When the reaction Hf-O + HBr → Hf-Br + H-O of one molecule with one Hf-O bond in glassy HfSiO$_4$ (product state, one 1.95 Å Hf–O bond chosen for a low-energy product, attacked Hf bonded to 6 O, leaving O bonded to 2 Hf at 107° to the reacting bond) is calculated with r²SCAN+rVV10 (remark: a learned potential made the glass; other bonds change too; the molecule splits at another bond first; the attacked bond doesn't fully break), the separation between the Hf under attack and the departing O is 2.10 angstrom, the d(Hf–Br) between the attacked atom and the Br from the molecule is 2.70 angstrom, the separation between the incoming molecule's Br and the transferred H is 4.04 angstrom and the distance between the leaving-group oxygen and the transferring hydrogen is 0.97 angstrom.